Task: estimate the transition-state theory on optB88-vdW//r2SCAN+rVV10 result for the reaction [C6H5N]H* + SiH2(NEt2)2 → [C6H5N]SiH2(NEt2)* + HNEt2 (SiH2(NEt2)2 = bis(diethylamino)silane) at a full inhibitor layer of aniline (bound by aniline → C6H6N* + ½ H2; 5.4 per nm²), less one molecule per cell, on clean Cu(111) (lateral cell area 1.48 nm², under 10 Pa of gas) (remark: not checked against measurements; a higher saddle may lie on the way; an unconfirmed saddle; with estimated vibrations).
Answer: log10(k/s⁻¹) from the adsorbed state at 250 °C -11.3

Q: What does optB88-vdW//r2SCAN+rVV10 give for the reaction Mo(CO)6 → Mo(CO)5* + CO* at a full inhibitor layer of benzotriazole (bound by benzotriazole → C6H4N3* + ½ H2; 5.0 per nm²) on TiN(100) (clean surface) (A = 1.78 nm² per cell) (remark: not checked against measurements; from a constrained structure, not a true saddle)?
A: The TS energy relative to separated reactants is 7.28 eV, the surface reaction barrier starting from the adsorbed state is 7.78 eV and the ETS(inhibited) − ETS(uninhibited), each at its best site is 8.09 eV.

Task: estimate the rev-vdW-DF2//r2SCAN+rVV10 result for the reaction MoCp2H2 → MoH(C5H5)2* + H* (MoCp2H2 = bis(cyclopentadienyl)dihydridomolybdenum) at a full inhibitor layer of aniline (bound by aniline → C6H6N* + ½ H2; 2.7 per nm²) on clean W(110) (A = 1.48 nm² per cell) (remark: not checked against measurements; a spectator ligand has slipped on or left its metal; other bonds change too; the inhibitors move aside, over an unknown barrier).
Answer: ΔEr for forming the adsorbed products from the non-interacting reactants 0.48 eV

Q: What does r2SCAN+rVV10 give for the reaction HfCl4 → HfCl3* + Cl* on RuO2(110) (clean surface) (A = 1.18 nm² per cell) (remark: not checked against measurements; r2SCAN+rVV10's magnetism here may be an artefact)?
A: The ΔEr for forming the adsorbed products from the non-interacting reactants is -4.35 eV.

Task: estimate the transition-state theory on rev-vdW-DF2//r2SCAN+rVV10 result for the reaction Ru(EtCp)(dmpd) → C14H19Ru* + H* (by C-H scission; Ru(EtCp)(dmpd) = (2,4-dimethylpentadienyl)(ethylcyclopentadienyl)ruthenium) on clean Pt(111) (lateral cell area 1.07 nm², under 10 Pa of gas) (remark: this method missed its lab check on sticking probabilities; a higher saddle may lie on the way; crowded by its periodic images; its electronic state is in doubt; the adsorbed molecule has a nearly broken bond).
Answer: Arrhenius activation energy referenced to the adsorbed state at 250 °C 0.80 eV and log10(k/s⁻¹) from the adsorbed state at 250 °C 6.1

Q: What does rev-vdW-DF2//r2SCAN+rVV10 give for tricarbonyl(2,3-dimethylbutadiene)ruthenium adsorbed on amorphous Al2O3 with 7.2 F per nm² (1.11 nm² cell) (remark: not checked against measurements; one patch of a glass that a learned potential made; the slab has a lower form)?
A: The molecular ΔE_ads (negative for binding) is -1.07 eV.

Task: estimate the transition-state theory on HSE06-D3(BJ)//r2SCAN+rVV10 result for the reaction Si-H* + Hf(MeCp)2Me(OMe) → Si-Hf(MeCp)2(OMe)* + CH4 (Hf(MeCp)2Me(OMe) = methoxo(methyl)bis(methylcyclopentadienyl)hafnium) on (2×1)-reconstructed Si(100) with each dimer capped by one NH2 and one H (NH2 groups all on the same side of the row) (lateral cell area 1.18 nm², under 10 Pa of gas) (remark: r2SCAN+rVV10 missed its lab check on sticking probabilities; crowded by its periodic images; with estimated vibrations).
Answer: log10(net TOF / s⁻¹) at 150 °C, without competing reactions -10.6, log10(net TOF / s⁻¹) at 250 °C, without competing reactions -9.4, log10(net TOF / s⁻¹) at 350 °C, without competing reactions -8.5 and log10(net TOF / s⁻¹) at 450 °C, without competing reactions -7.9

Q: What does HSE06-D3(BJ)//r2SCAN+rVV10 give for the reaction N-H* + Ru(dmbd)(CO)3 → N-Ru(CO)3(dmbd·H)* (Ru(dmbd)(CO)3 = tricarbonyl(2,3-dimethylbutadiene)ruthenium) on amorphous Si3N4 with 4.3 F and 4.3 NH per nm² (1.16 nm² cell) (remark: r2SCAN+rVV10 missed its lab check on barriers; its edge-sharing tetrahedra may be unusually reactive; one patch of a glass that a learned potential made; the slab has a lower form)?
A: The surface reaction barrier starting from the adsorbed state is 2.14 eV and the TS energy relative to separated reactants is 1.23 eV.

Task: estimate the transition-state theory on r2SCAN+rVV10 result for the reaction MoO2Cl2 → MoO2Cl* + Cl* at a full inhibitor layer of butanethiol (bound by BuSH → C4H9S* + ½ H2; 7.0 per nm²), less one molecule per cell, on clean Rh(111) (lateral cell area 0.99 nm², under 10 Pa of gas) (remark: not checked against measurements; r2SCAN+rVV10's magnetism here may be an artefact; the reference layer relaxed to a lower form; with estimated vibrations).
Answer: log10 of the forward prefactor in s⁻¹ at 400 °C, with the adsorbed state as the initial state 12.6 and log10(k/s⁻¹) from the adsorbed state at 400 °C 0.5

Q: What does transition-state theory on HSE06-D3(BJ)//r2SCAN+rVV10 give for the reaction O-H* + HfCl4 → O-HfCl3* + HCl at a full inhibitor layer of trimethoxy(propyl)silane (bound by Si(nPr)(OMe)3 + H* → SiC5H13O2* + CH4O; 2.0 per nm²) on amorphous WO3 with 4.1 OH/nm² (model of the native oxide on W) (lateral cell area 1.46 nm², under 10 Pa of gas) (remark: not checked against measurements; a higher saddle may lie on the way; an unconfirmed saddle; one patch of a glass that a learned potential made; with estimated vibrations)?
A: The Arrhenius activation energy referenced to the adsorbed state at 250 °C is 1.21 eV, the log10(k/s⁻¹) from the adsorbed state at 250 °C is 1.4, the base-10 logarithm of the reverse rate coefficient in s⁻¹ at 250 °C is 3.9 and the decadic logarithm of the reaction probability per incident molecule at 250 °C is -7.6.

Task: estimate the r2SCAN+rVV10 result for the reaction Mo(CO)6 → Mo(CO)5* + CO on hydroxylated rutile SnO2(110), with 4.7 terminal OH and 4.7 bridging OH per nm² (A = 1.29 nm² per cell) (remark: this method missed its lab check on barriers; sensitive to the slab's thickness).
Answer: surface reaction barrier starting from the adsorbed state 1.24 eV and TS energy relative to separated reactants 0.79 eV

Q: What does transition-state theory on r2SCAN+rVV10 give for the reaction Ru(acac)2(CO)2 → Ru(acac)2(CO)* + CO* (Ru(acac)2(CO)2 = bis(acetylacetonato)dicarbonylruthenium) at a full inhibitor layer of butanethiol (bound by BuSH → C4H9S* + ½ H2; 5.7 per nm²) on clean Ru(0001) (lateral cell area 1.57 nm², under 10 Pa of gas) (remark: not checked against measurements; a surface atom is drawn up, over an unknown barrier; from a constrained structure, not a true saddle; with estimated vibrations)?
A: The Arrhenius activation energy referenced to the adsorbed state at 250 °C is 5.62 eV, the log10 of the forward prefactor in s⁻¹ at 250 °C, with the adsorbed state as the initial state is 11.4, the log10(k/s⁻¹) from the adsorbed state at 250 °C is -42.7 and the decadic logarithm of the reaction probability per incident molecule at 250 °C is -56.6.